When Al4B3P3As4 (#160) (uniaxial strain ∥ [0001]: -0.75%) is calculated with AK13, the calculated lowest direct band-gap energy E_dir is 0.853 eV.
When WHf2SSe5 (Cm) is calculated with MS-PBEl, the N(E) within ~0.2 eV of E_F is 0.459 states/eV per atom.